First-principles data

Technetium on a lattice site (Tc_{C}) in cubic carbon (Fd-3m, No. 227) (charge +1, spin 1, about Td symmetry, nucleus: C with 4 C at 1.53 to 1.55 Å, 4.39 Å from the atom with the most spin, mean of 12 alike) was studied in r2SCAN on HSE06 geometries (remark: in a test radical the isotropic part was over 25% off the all-electron value), where its A_iso(¹³C) equals 0.24 MHz and its dipolar part of the ¹³C hyperfine interaction, (A∥ − A_iso)/2 equals 0.22 MHz.
Within HISS, the vacancy-zinc pair (V_{Ga}–Zn_{Ga}) in zinc-blende gallium monoarsenide (F-43m, No. 216) (net spin 2 μB at charge 0 and 1 μB at charge -1) (remark: the same atoms are lower as another defect; it has rearranged away from the named sites; one vibration describes it poorly; such barriers missed their lab check, and real ones can be far lower) is found to have an electron capture barrier E_b (classical, CCD, initial charge state q = 0) of 0.72 eV, a Marcus barrier for electron capture in charge state 0 of 0.04 eV and a hole capture barrier from Marcus theory (initial charge state -1) of 0.00 eV.
Within ωB97M-V//ωB97X-D3(BJ), gaseous AsMe2(OSiMe3) (name: dimethyl(trimethylsiloxy)arsine) (remark: the ion is at best metastable) is found to have a weight of As-centered 4p orbitals in the fragmented anion's excess-electron orbital of 74 %, a weight of O-centered 2p orbitals in the fragmented anion's excess-electron orbital of 16 %, a weight of H-centered 1s orbitals in the fragmented anion's excess-electron orbital of 5 % and an RMS radius of the excess-electron orbital in the fragmented anion of 2.0 Å.
Within r2SCAN+rVV10 with HSE06 band edges, I on As's site in Al4Sb3As (P-43m) (an ordered alloy, with the pure elements as reservoirs) (remark: not converged with the cell's size; not checked against measurements) is found to have a defect formation energy with E_F halfway between the VBM and CBM of 1.74 eV and an equilibrium charge state for a mid-gap Fermi level of 2 e.
Silicon incorporated on the oxygen sublattice (Si_{O}) in monoclinic gallium sesquioxide (threefold (two tetrahedral Ga neighbors) O site, neutral, Si relaxed off the site, averaged over directions) was studied in HSE06 (partly with r2SCAN force constants) + T-matrix and Boltzmann transport (remark: the same calculation in r2SCAN missed its lab check), where its lattice thermal conductivity at 300 K for a defect concentration of 1 × 10¹⁷ cm⁻³ equals 16.2 W/(m·K), its k_L (300 K, defect conc. 1e18 cm⁻³) equals 16.2 W/(m·K), its phonon contribution to the thermal conductivity at 300 K with 1 × 10¹⁹ defects per cm³ equals 15.7 W/(m·K), its lattice heat conductivity for 1 × 10²⁰ defects per cubic centimetre at 300 K equals 13.0 W/(m·K) and its phononic thermal conductivity at 300 K with 1 × 10²¹ defects per cubic centimetre equals 7.34 W/(m·K).
the reaction CoH(PF3)4* → CoH(PF3)3* + PF3* on Co/Si-terminated CoSi(100) precovered with 2.6 N(CH3)2 per nm² (1.56 nm² cell) was studied in harmonic transition-state theory on rev-vdW-DF2 (remark: this method missed its lab check on clean surfaces' barriers; only an estimate, as no saddle converged; may be too fast, as any rise to the separated fragments isn't counted), where its decadic logarithm of the reactive sticking coefficient at 300 °C in the absence of blocking by the layer equals -10.5.
The etch step CH2F2(g) → CH2F (on 1 Hf and 1 O) + F (on 2 Hf), with the surface's Hf-O parted (CH2F2 breaking its C-F bond) on bare monoclinic HfO2(001) (1.06 nm² cell) was studied in r2SCAN+rVV10 (remark: not checked against measurements; the surface is metastable, as it has a lower form), where its adsorption energy E_ads prior to reaction, with negative values for exothermic adsorption equals -0.83 eV and its energy change from the separated reactants to the product equals -3.52 eV.
Within r2SCAN+rVV10, polar orthorhombic (Pca21) Hf0.25Zr0.75O2 with Sc on 12.5% of the cation sites and compensating vacancies on 3.12% of the O sites (stress-free, one quasi-random Zr21Hf7Sc4O62 cell, single domain, axis 1 the long one and 3 along the polarization as counted from fluorite) (remark: not checked against measurements) is found to have a C44 of 64 GPa, a C55 of 56 GPa and a C66 of 86 GPa.
Within PBEsol, the band of the skeletal bend at CH bonded to two C and Ru (mixed with the Ru-C stretch of CH bonded to two C and Ru; the lower in wavenumber of 2 such; one mode per cell) at the reacting site after the step C5H5* → C5H4* + H* (earlier: Cp is adsorbed alone) on clean Ru(0001) (1.0 nm² cell) (remark: such values missed their lab check in r2SCAN+rVV10; the product may have lower forms) is found to have a harmonic frequency of 618 cm⁻¹.
Ir on Zn's site in wurtzite ZnO (P63mc) (charge +1, spin 1, about Cs symmetry, nucleus: O with 3 Zn at 1.96 to 1.99 Å and 1 Ir at 2.14 Å, 2.14 Å from the atom with the most spin) was studied in HSE06, where its net p-electron spin within the atom's projector augmented-wave sphere equals 0.147 electrons.
the ligand exchange [WO(OH)3(H2O)2] + C6H8O7 → [WO(C6H6O7)(OH)(H2O)] + 3 H2O in water (ligand, in any protonation state: citrate) was studied in LC-ωPBE-D3(BJ)/SMD//B3LYP-D4 with no outer waters (remark: not checked against measurements, and ωB97M-V/SMD's mean absolute error on binding constants is 9.3 log units), where its log10(K_eq) at T = 25 °C equals 9.9.
the product complex (PC) for the ligand exchange RuHCl3(g) + AlH3(g) → RuH2Cl2(g) + AlH2Cl(g) (singlet) was studied in PBE0-D3(BJ)//ωB97X-D3(BJ) (remark: not checked against measurements; a ground state's spin is unsure), where its relative enthalpy ΔH at 298 K (isolated reactants taken as zero) equals -297.0 kJ/mol.
Within r2SCAN with semicore states, an In atom (bonded to 6 O at 2.07 to 2.30 Å) in a-InZnO (In:Zn = 2:1) (defect-free, quenched sample 6) (remark: such values missed their lab check, which had only other elements; a learned potential made the glass; the sign means little, as η is near 1) is found to have a ¹¹⁵In C_Q of -152 MHz.
The band of the Ge-O stretch of OH bonded to Ge (3 modes per cell) at the reacting site before the step O-H* + MoO2Cl2 → O-MoO2Cl* + HCl on Ge(100)-(2×1), with one OH and one H on each dimer, and every OH on the same side of the row (1.3 nm² cell) was studied in PBEsol, where its harmonic vibrational frequency (intensity-weighted average) equals 638 cm⁻¹.
Within DD-PBE0 on r2SCAN geometries, one Ca interstitial in phosphorus-doped silica glass with one P per eight Si (charge 0, mean over cells) (remark: not checked against measurements; the glass is a bond-switching model; a saddle is unconfirmed; a lower path may be missing) is found to have a migration barrier over 10 Å from the lowest-energy site of 2.84 eV.
Within r2SCAN with a full core hole, a hydroxyl's O at interstitial H (charge +1) in amorphous mixed oxide of indium, gallium and zinc in the atomic proportions 3:1:2 (remark: such values missed their lab check; a learned potential made the glass; some sites aren't minima in HSE06; some sites include a lasting rearrangement of the glass) is found to have a centre of gravity of the oxygen K-edge absorption spectrum in the range 528–548 eV (broadened by 1 eV, calibrated to the experimental ZnO peak), mean for the 9 sites with 2 In and 1 Zn nearest neighbours of 539.34 eV, a spectral center of mass of the oxygen K-edge XAS within 528–548 eV, after 1 eV broadening and alignment to the measured ZnO peak, mean over the 6 oxygen sites 3-fold coordinated by indium of 539.11 eV, an O K-edge onset shift relative to the same atom without the defect, averaged over 29 sites of 1.95 eV, a shift in the O K-edge onset energy relative to the same atom in the defect-free structure, lowest value among 29 sites of 0.89 eV, a ΔE_onset (O K-edge XAS, same atom with defect minus without, max over 29 sites) of 3.00 eV and a site-to-site variation in the shift of the oxygen K-edge onset (1σ, 29 sites) of 0.42 eV.
Within rev-vdW-DF2, Al(CH3CH(CH2)CH3)(EtCp) adsorbed on Al-terminated NiAl(100) (remark: this method missed its lab check; an adsorbate's ring lies on the surface, and has nearly left its metal; some starts fell apart, so it may be short-lived) is found to have an energy of formation from Al(s), CH4(g) and H2(g) of 7.05 eV.
An O atom (bonded to 2 Ga and 1 Zn; 2.98 Å from the defect) at an O vacancy holding one H (charge +1; as H on metal; the missing O was bonded to 3 Ga; nearest metals Ga at 1.7 Å, Ga at 2.1 Å, Ga at 3.0 Å, Ga at 3.0 Å and Zn at 3.1 Å) in amorphous Ga-Zn oxide (Ga:Zn = 2:1) was studied in r2SCAN (remark: not checked against measurements; a learned potential made the glass; without the cell's charged background, about 0.2 eV higher per unit of positive charge; with the core hole its sign may differ), where its initial-state oxygen 1s core-electron binding energy minus its mean value in the film without defects equals 0.34 eV and its initial-state oxygen 1s core-electron binding energy minus that of the same atom without the defect equals -0.12 eV.
An O atom (bonded to 2 Ga and 1 Zn; 3.88 Å from the defect) at interstitial H (charge -1; as a hydroxyl; nearest metals Ga at 2.3 Å, Zn at 2.3 Å, Zn at 2.6 Å, Zn at 2.7 Å and Zn at 2.8 Å) in amorphous mixed oxide of indium, gallium and zinc in the atomic proportions 1:3:6 was studied in HSE06 on r2SCAN geometries (remark: such values missed their lab check; a learned potential made the glass; metals trap two of the electrons, and in HSE06 such forms are almost never as stable as charge +1), where its C_Q(¹⁷O) equals 4.48 MHz.
N solute at the Σ5(210)[001] STGB in fcc Ag (one solute atom per 0.75 nm²) was studied in PBEsol (remark: the same calculation in r2SCAN missed its lab check), where its lowest segregation energy, referenced to an interstitial site in bulk Ag (negative values favour segregation) equals -0.54 eV.
A Zn atom (bonded to 4 O; 2.35 Å from the defect) at an O vacancy with one H 3.1 Å away (charge -1; as H on metal; the missing O was bonded to 1 In, 1 Ga and 2 Zn; the metals nearest to the vacant site are In at 1.7 Å, In at 2.1 Å, Zn at 2.2 Å, Ga at 2.7 Å and Zn at 3.2 Å) in amorphous In-Ga-Zn oxide (In:Ga:Zn = 1:1:2) was studied in r2SCAN (remark: such values missed their lab check; a learned potential made the glass; metals trap two of the electrons, and in HSE06 such forms are almost never as stable as charge +1; includes a lasting rearrangement of the glass), where its ⁶⁷Zn quadrupolar coupling constant C_Q equals 29.9 MHz and its electric-field-gradient (EFG) asymmetry η equals 0.55.
F⁻-mediated splitting of SiH2(GeH3)-GeH3 (SiGe model cluster) at its Si–Ge bond under aqueous conditions (2 further explicit waters, etchant at 1 mol/L, associative path) was studied in ωB97M-V/SMD//B3LYP-D4 (remark: this method missed its lab check), where its ΔG of the product complex vs. separated reactants (25 °C) equals -29.7 kJ/mol.
An O atom (bonded to 2 Ga and 1 Zn; 3.52 Å from the defect) at an O vacancy holding one H (charge -1; as H on metal; the missing O was bonded to 2 Ga and 2 Zn; nearest metals Zn at 1.6 Å, Ga at 1.8 Å, Ga at 2.1 Å, Zn at 2.2 Å and Ga at 3.2 Å) in a-GaZnO (Ga:Zn = 5:1) was studied in HSE06 on r2SCAN geometries (remark: such values missed their lab check; a learned potential made the glass; metals trap two of the electrons), where its C_Q(¹⁷O) equals -2.57 MHz.
Within harmonic transition-state theory on optB88-vdW//rev-vdW-DF2, the reaction NH* → H* + N* on Al/Co-terminated CoAl(110) precovered with 6.6 Al(CH3) per nm² (0.91 nm² cell) (remark: the same calculation in rev-vdW-DF2 missed its lab check on clean surfaces' barriers; the barrier may be too high, as the path starts above the reactants' lowest state; the layer rearranges into a higher form than its reference, and a lower one may exist) is found to have a log10(k_rev/s⁻¹) at 300 °C, per site at unit coverages of 0.0.